DFT results

According to LAK on r2SCAN geometries, a Ga atom (bonded to 4 O; 3.62 Å from the defect) at an O vacancy (charge +2; the missing O was bonded to 2 In and 2 Zn; nearest metals In at 2.3 Å, In at 2.5 Å, Zn at 2.5 Å, Zn at 2.7 Å and Zn at 2.8 Å) in amorphous InGaZnO_x (In/Ga/Zn molar ratio 5/1/3) (remark: such values missed their lab check; a learned potential made the glass; includes a lasting rearrangement of the glass; the sign means little, as η is near 1) has a gallium-71 quadrupolar coupling C_Q of 20.5 MHz.

According to r²SCAN, a Ga atom (bonded to 4 O; 3.32 Å from the defect) at an O vacancy holding one H (charge +1; as H on metal; the missing O was bonded to 2 Ga and 1 Zn; nearest metals Ga at 1.8 Å, Ga at 2.7 Å, Zn at 3.0 Å, Zn at 3.5 Å and Ga at 3.6 Å) in a-Ga-Zn-O (cation ratio Ga:Zn = 1:1) (remark: such values missed their lab check; a learned potential made the glass) has a gallium-71 quadrupolar coupling C_Q of 26.7 MHz and an electric-field-gradient (EFG) asymmetry η of 0.67.

At the r²SCAN level, a Ga atom (neighbours O at 1.88, 1.88, 1.89 and 1.90 Å; nearest metal Ga at 2.97 Å; 3.92 Å from the defect) at an O vacancy (charge +2; the missing O was bonded to 3 Ga; nearest metals Ga at 1.9 Å, Ga at 1.9 Å, Ga at 2.0 Å, Ga at 3.5 Å and Ga at 3.6 Å) in a-In-Ga-O (cation ratio In:Ga = 1:5) (remark: such values missed their lab check; a learned potential made the glass) shows a gallium-71 quadrupolar coupling C_Q of 19.6 MHz and an electric-field-gradient (EFG) asymmetry η of 0.74.

According to r²SCAN, a Ga atom (bonded to 4 O; 3.60 Å from the defect) at an O vacancy holding two H (charge 0; as two H on metals; the missing O was bonded to 2 In, 1 Ga and 1 Zn; nearest metals In at 2.0 Å, Ga at 2.3 Å, Zn at 2.6 Å, In at 2.6 Å and Zn at 3.5 Å) in low-density amorphous structure of InGaZnO4 at 4.75 grams per cubic centimetre (remark: such values missed their lab check; a learned potential made the glass; includes a lasting rearrangement of the glass) has a gallium-71 quadrupolar coupling C_Q of -17.9 MHz and an electric-field-gradient (EFG) asymmetry η of 0.89.

At the r²SCAN level, a Ga atom (bonded to 4 O; to 5 O without the defect; 2.28 Å from the defect) at interstitial H (charge -1; as a hydroxyl; nearest metals Ga at 2.3 Å, Ga at 2.6 Å, In at 2.6 Å, Ga at 2.6 Å and In at 2.7 Å) in a-In-Ga-O (cation ratio In:Ga = 1:1) (remark: such values missed their lab check; a learned potential made the glass; metals trap two of the electrons, and in HSE06 such forms are almost never as stable as charge +1; includes a lasting rearrangement of the glass) shows a gallium-71 quadrupolar coupling C_Q of 26.9 MHz and an electric-field-gradient (EFG) asymmetry η of 0.41.

At the r2SCAN with semicore states level, a Ga atom (bonded to 6 O at 1.86 to 2.21 Å) in am-Ga2O3 (defect-free, quenched sample 5) (remark: such values missed their lab check; a learned potential made the glass) shows a gallium-71 quadrupolar coupling C_Q of -18.7 MHz.

According to LAK on r2SCAN geometries, a Ga atom (neighbours O at 1.82, 1.84 and 1.85 Å; H at 1.64 Å; nearest metal Zn at 2.89 Å; 1.64 Å from the defect) at an O vacancy holding one H (charge +1; as H on metal; the missing O was bonded to 1 Ga and 3 Zn; nearest metals Ga at 1.7 Å, Zn at 2.0 Å, Zn at 2.3 Å, Zn at 2.4 Å and Zn at 3.4 Å) in a-Ga-Zn-O (cation ratio Ga:Zn = 1:5) (remark: such values missed their lab check; a learned potential made the glass) has a gallium-71 quadrupolar coupling C_Q of 8.7 MHz and an electric-field-gradient (EFG) asymmetry η of 0.63.

At the LAK on r2SCAN geometries level, a Ga atom (bonded to 4 O; 2.42 Å from the defect) at an O vacancy with one H 2.7 Å away (charge -1; as H on metal; the missing O was bonded to 2 In and 2 Zn; the metals nearest to the vacant site are In at 1.7 Å, Zn at 1.9 Å, In at 2.0 Å, Zn at 2.7 Å and Ga at 3.6 Å) in amorphous InGaZnO_x (In/Ga/Zn molar ratio 5/1/6) (remark: such values missed their lab check; a learned potential made the glass; it may ionize in a larger cell; metals trap two of the electrons, and in HSE06 such forms are almost never as stable as charge +1) shows a gallium-71 quadrupolar coupling C_Q of -12.9 MHz.

According to HSE06 on r2SCAN geometries, a Ga atom (neighbours O at 1.83, 1.89 and 1.91 Å; H at 1.60 Å; nearest metal Zn at 2.84 Å; 1.6 Å from the defect) at interstitial H (charge -1; as H on metal; nearest metals Ga at 1.6 Å, Zn at 1.8 Å, In at 2.5 Å, Zn at 2.7 Å and Ga at 3.1 Å) in amorphous InGaZnO_x (In/Ga/Zn molar ratio 4/1/1) (remark: such values missed their lab check; a learned potential made the glass; usually not the lowest form at this charge; includes a lasting rearrangement of the glass) has a gallium-71 quadrupolar coupling C_Q of 32.3 MHz and an electric-field-gradient (EFG) asymmetry η of 0.17.

According to r²SCAN, a Ga atom (with a share of the trapped electrons; neighbours O at 1.84, 1.92 and 1.98 Å; nearest metal Ga at 2.40 Å; 1.66 Å from the defect) at an O vacancy holding one H (charge -1; as H on metal; the missing O was bonded to 3 Ga; nearest metals Ga at 1.6 Å, Ga at 1.7 Å, Ga at 2.1 Å, Ga at 3.2 Å and Ga at 3.6 Å) in amorphous Ga-Zn oxide (Ga:Zn = 5:1) (remark: such values missed their lab check; a learned potential made the glass; metals trap two of the electrons) has a gallium-71 quadrupolar coupling C_Q of -27.6 MHz and an electric-field-gradient (EFG) asymmetry η of 0.65.

At the HSE06 on r2SCAN geometries level, a Ga atom (bonded to 4 O; 3.38 Å from the defect) at an O vacancy holding two H (charge 0; as two H on metals; the missing O was bonded to 1 In, 1 Ga and 1 Zn; nearest metals Zn at 2.1 Å, Ga at 2.2 Å, In at 2.6 Å, Ga at 2.8 Å and Zn at 3.1 Å) in amorphous InGaZnO_x (In/Ga/Zn molar ratio 1/4/1) (remark: such values missed their lab check; a learned potential made the glass) shows a gallium-71 quadrupolar coupling C_Q of -16.5 MHz.

At the LAK on r2SCAN geometries level, a Ga atom (bonded to 4 O; 2.91 Å from the defect) at interstitial H (charge +1; as a hydroxyl; nearest metals Ga at 2.2 Å, Zn at 2.4 Å, Zn at 2.6 Å, Ga at 2.9 Å and In at 2.9 Å) in amorphous InGaZnO_x (In/Ga/Zn molar ratio 2/1/3) (remark: such values missed their lab check; a learned potential made the glass) shows a gallium-71 quadrupolar coupling C_Q of 16.0 MHz.

According to r2SCAN with semicore states, a Ga atom (bonded to 4 O at 1.82 to 1.92 Å) (the lower in coupling of 2 such) in a-Ga-Zn-O (cation ratio Ga:Zn = 2:1) (defect-free, quenched sample 7) (remark: such values missed their lab check; a learned potential made the glass) has a gallium-71 quadrupolar coupling C_Q of -16.7 MHz.

At the r2SCAN with semicore states level, a Ga atom (bonded to 4 O at 1.83 to 1.89 Å) (the higher in coupling of 2 such) in a-In-Ga-O (cation ratio In:Ga = 2:1) (defect-free, quenched sample 3) (remark: such values missed their lab check; a learned potential made the glass) shows a gallium-71 quadrupolar coupling C_Q of 17.2 MHz.

According to LAK on r2SCAN geometries, a Ga atom (bonded to 4 O; 2.93 Å from the defect) at interstitial H (charge -1; as a hydroxyl; nearest metals Zn at 2.4 Å, Ga at 2.4 Å, In at 2.7 Å, Zn at 2.8 Å and Zn at 2.8 Å) in amorphous InGaZnO_x (In/Ga/Zn molar ratio 1/3/2) (remark: such values missed their lab check; a learned potential made the glass; metals trap two of the electrons, and in HSE06 such forms are almost never as stable as charge +1; the sign means little, as η is near 1) has a gallium-71 quadrupolar coupling C_Q of -15.3 MHz.

According to LAK on r2SCAN geometries, a Ga atom (bonded to 5 O; 3.54 Å from the defect) at an O vacancy holding one H (charge +1; as H on metal; the missing O was bonded to 1 In, 2 Ga and 1 Zn; nearest metals Ga at 2.0 Å, Zn at 2.1 Å, In at 2.3 Å, Ga at 2.4 Å and Ga at 3.4 Å) in amorphous InGaZnO_x (In/Ga/Zn molar ratio 2/3/1) (remark: such values missed their lab check; a learned potential made the glass; includes a lasting rearrangement of the glass) has a gallium-71 quadrupolar coupling C_Q of -7.1 MHz.

According to r2SCAN with semicore states, a Ga atom (bonded to 4 O at 1.83 to 1.84 Å) in amorphous InGaZnO_x (In/Ga/Zn molar ratio 1/2/1) (defect-free, quenched sample 6) (remark: such values missed their lab check; a learned potential made the glass) has a gallium-71 quadrupolar coupling C_Q of 17.7 MHz.

At the r²SCAN level, a Ga atom (bonded to 6 O; 3.99 Å from the defect) at interstitial H (charge -1; as H on metal; nearest metals Ga at 1.5 Å, Ga at 1.9 Å, Ga at 2.8 Å, In at 3.0 Å and Ga at 3.1 Å) in a-In-Ga-O (cation ratio In:Ga = 1:2) (remark: such values missed their lab check; a learned potential made the glass; usually not the lowest form at this charge) shows a gallium-71 quadrupolar coupling C_Q of -23.7 MHz and an electric-field-gradient (EFG) asymmetry η of 0.28.

At the LAK on r2SCAN geometries level, a Ga atom (bonded to 4 O; 3.11 Å from the defect) at interstitial H (charge +1; as a hydroxyl; nearest metals Ga at 2.5 Å, In at 2.7 Å, Zn at 2.8 Å, Ga at 3.1 Å and In at 3.1 Å) in amorphous InGaZnO_x (In/Ga/Zn molar ratio 3/2/1) (remark: such values missed their lab check; a learned potential made the glass; includes a lasting rearrangement of the glass) shows a gallium-71 quadrupolar coupling C_Q of 19.5 MHz.

At the HSE06 on r2SCAN geometries level, a Ga atom (bonded to 4 O; 3.98 Å from the defect) at an O vacancy with one H 3.4 Å away (charge -1; as H on metal; the missing O was bonded to 2 In, 1 Ga and 1 Zn; the metals nearest to the vacant site are In at 1.9 Å, In at 1.9 Å, In at 2.5 Å, Zn at 2.5 Å and Ga at 3.3 Å) in amorphous InGaZnO_x (In/Ga/Zn molar ratio 3/1/1) (remark: such values missed their lab check; a learned potential made the glass; metals trap two of the electrons, and in HSE06 such forms are almost never as stable as charge +1; the sign means little, as η is near 1) shows a gallium-71 quadrupolar coupling C_Q of 10.8 MHz.

At the HSE06 on r2SCAN geometries level, a Ga atom (bonded to 4 O; 3.30 Å from the defect) at an O vacancy holding one H (charge -1; as H on metal; the missing O was bonded to 2 Ga and 1 Zn; nearest metals Ga at 1.7 Å, Zn at 1.9 Å, Ga at 2.5 Å, Zn at 3.2 Å and Ga at 3.3 Å) in amorphous InGaZnO_x (In/Ga/Zn molar ratio 1/3/6) (remark: such values missed their lab check; a learned potential made the glass; it may ionize in a larger cell; metals trap two of the electrons, and in HSE06 such forms are almost never as stable as charge +1) shows a gallium-71 quadrupolar coupling C_Q of 10.7 MHz.

According to LAK on r2SCAN geometries, a Ga atom (bonded to 4 O; to 5 O without the defect; 2.66 Å from the defect) at an O vacancy holding two H (charge +2; as one H on metal and a hydroxyl; the missing O was bonded to 1 In, 2 Ga and 1 Zn; nearest metals Ga at 1.7 Å, Zn at 2.0 Å, In at 2.2 Å, Ga at 2.9 Å and In at 3.8 Å) in amorphous InGaZnO_x (In/Ga/Zn molar ratio 2/1/1) (remark: such values missed their lab check; a learned potential made the glass) has a gallium-71 quadrupolar coupling C_Q of -28.8 MHz.

At the r2SCAN with semicore states level, a Ga atom (bonded to 4 O at 1.82 to 1.86 Å) (the higher in coupling of 2 such) in amorphous InGaZnO_x (In/Ga/Zn molar ratio 2/1/2) (defect-free, quenched sample 5) (remark: such values missed their lab check; a learned potential made the glass) shows a gallium-71 quadrupolar coupling C_Q of 14.8 MHz.